LaY3Te6 (P21/m) by r2SCAN+rVV10 -> mean Bader charge (La) 1.73 e, mean Bader charge (Y) 1.86 e, mean Bader charge (Te) -1.22 e
Na3AgNp2Te6 (C2/m) by r2SCAN+rVV10 -> mean Bader charge (Na) 0.85 e, mean Bader charge (Ag) 0.31 e, mean Bader charge (Np) 1.72 e, mean Bader charge (Te) -1.05 e
Ba5Pd2Bi (I4/mcm) by DFT (r2SCAN) -> mean Bader charge (Ba) 1.02 e, mean Bader charge (Pd) -1.56 e, mean Bader charge (Bi) -1.91 e
Bi2NiO6 (P42/mnm) by r2SCAN+U -> mean Bader charge (Bi) 2.63 e, mean Bader charge (Ni) 1.42 e, mean Bader charge (O) -1.11 e
cubic Cu2O(SeO3) by r2SCAN+U -> mean Bader charge (Cu) 1.23 e, mean Bader charge (Se) 2.09 e, mean Bader charge (O) -1.14 e
2H-WSe2 (No. 194) by r2SCAN+rVV10 -> mean Bader charge (W) 1.17 e, mean Bader charge (Se) -0.59 e
2H-BaNiO3 by r2SCAN+U -> mean Bader charge (Ba) 1.65 e, mean Bader charge (Ni) 1.48 e, mean Bader charge (O) -1.04 e
ScRuPtZn (Pmmm) by DFT (r2SCAN) -> mean Bader charge (Sc) 1.59 e, mean Bader charge (Ru) -0.71 e, mean Bader charge (Pt) -1.19 e, mean Bader charge (Zn) 0.32 e
Rb2CuPS4 (No. 70) by r2SCAN+rVV10 -> mean Bader charge (Rb) 0.84 e, mean Bader charge (Cu) 0.47 e, mean Bader charge (P) 1.53 e, mean Bader charge (S) -0.92 e
Rb2PbHBr5 (Cmc21) by r2SCAN+rVV10 -> mean Bader charge (Rb) 0.84 e, mean Bader charge (Pb) 1.20 e, mean Bader charge (H) 0.22 e, mean Bader charge (Br) -0.62 e
RbHB2P2O9 (P21/c) by DFT (r2SCAN) -> mean Bader charge (Rb) 0.92 e, mean Bader charge (H) 0.68 e, mean Bader charge (B) 2.46 e, mean Bader charge (P) 3.90 e, mean Bader charge (O) -1.59 e
Ra2CmMoO6 (No. 139) by r2SCAN+U -> mean Bader charge (Ra) 1.62 e, mean Bader charge (Cm) 2.06 e, mean Bader charge (Mo) 2.64 e, mean Bader charge (O) -1.32 e
Eu2RuH6 (No. 225) by DFT (r2SCAN) -> mean Bader charge (Eu) 1.46 e, mean Bader charge (Ru) 0.05 e, mean Bader charge (H) -0.49 e
Y5SnTe5 (No. 12) by r2SCAN+rVV10 -> mean Bader charge (Y) 1.75 e, mean Bader charge (Sn) -1.99 e, mean Bader charge (Te) -1.35 e
Pd13Ga5 (No. 12) by DFT (r2SCAN) -> mean Bader charge (Pd) -0.26 e, mean Bader charge (Ga) 0.68 e
Sc11Mg9Ag4 (No. 65) by DFT (r2SCAN) -> mean Bader charge (Sc) 1.12 e, mean Bader charge (Ag) -2.72 e
Cs4PbF6 (No. 167) by DFT (r2SCAN) -> mean Bader charge (Cs) 0.90 e, mean Bader charge (Pb) 1.52 e, mean Bader charge (F) -0.85 e
La2CuGe3 (No. 187) by DFT (r2SCAN) -> mean Bader charge (La) 1.51 e, mean Bader charge (Cu) -0.48 e, mean Bader charge (Ge) -0.85 e
Rb2HgNbBr6 (R-3m) by r2SCAN+rVV10 -> mean Bader charge (Rb) 0.88 e, mean Bader charge (Hg) 0.01 e, mean Bader charge (Nb) 1.96 e, mean Bader charge (Br) -0.62 e
K2PaSbO6 (No. 123) by DFT (r2SCAN) -> mean Bader charge (K) 0.84 e, mean Bader charge (Pa) 2.98 e, mean Bader charge (Sb) 3.04 e, mean Bader charge (O) -1.28 e
Gd9Bi5O5 (No. 85) by DFT (r2SCAN) -> mean Bader charge (Gd) 1.75 e, mean Bader charge (Bi) -1.72 e, mean Bader charge (O) -1.42 e
Ti12Ga3Ge (No. 47) by DFT (r2SCAN) -> mean Bader charge (Ti) 0.60 e, mean Bader charge (Ga) -1.77 e, mean Bader charge (Ge) -1.90 e
K3Sr2RhO6 (C2/m) by DFT (r2SCAN) -> mean Bader charge (K) 0.81 e, mean Bader charge (Sr) 1.56 e, mean Bader charge (Rh) 1.74 e, mean Bader charge (O) -1.22 e
C16H14CdN6 (No. 14) by r2SCAN+rVV10 -> mean Bader charge (Cd) 1.29 e, mean Bader charge (C) 0.35 e, mean Bader charge (N) -1.32 e, mean Bader charge (H) 0.08 e